First-principles data

Task: estimate the r2SCAN+U result for Bi2NiTeO8 (space group Cmmm).
Answer: relative change in magnetic moment per unit volumetric strain, (dM/M)/(dV/V) 0.00 and bulk modulus 150 GPa

Q: What does r2SCAN+rVV10 give for orthorhombic Ag1 In2 Mn1 Te4 (space group Fmm2, No. 42)?
A: The relative change in magnetic moment per unit volumetric strain, (dM/M)/(dV/V) is 0.01 and the bulk modulus is 28.4 GPa.

Q: What does r2SCAN meta-GGA give for orthorhombic Co3 Ti4 V1 (space group Pmmm, No. 47)?
A: The relative change in magnetic moment per unit volumetric strain, (dM/M)/(dV/V) is 2.07 and the bulk modulus is 140 GPa.

Q: What does r2SCAN meta-GGA give for cubic Co1 Hf1 Rh1 Zr1 (space group F-43m, No. 216)?
A: The relative change in magnetic moment per unit volumetric strain, (dM/M)/(dV/V) is 1.40 and the bulk modulus is 160 GPa.

Q: What does r2SCAN+U give for triclinic Ca1 O7 P2 V1 (space group P-1, No. 2)?
A: The relative change in magnetic moment per unit volumetric strain, (dM/M)/(dV/V) is 0.05 and the bulk modulus is 76.3 GPa.

Task: estimate the r2SCAN meta-GGA result for orthorhombic Co2 Ir1 Mo1 (space group Cmcm, No. 63).
Answer: relative change in magnetic moment per unit volumetric strain, (dM/M)/(dV/V) 2.31 and bulk modulus 265 GPa

Task: estimate the r2SCAN meta-GGA result for cubic Cu1 Fe4 Zr1 (space group F-43m, No. 216).
Answer: relative change in magnetic moment per unit volumetric strain, (dM/M)/(dV/V) 0.88 and bulk modulus 143 GPa

Task: estimate the r2SCAN+rVV10 result for hexagonal Bi2 Ru1 Y6 (space group P-62m, No. 189).
Answer: relative change in magnetic moment per unit volumetric strain, (dM/M)/(dV/V) -0.30 and bulk modulus 63.4 GPa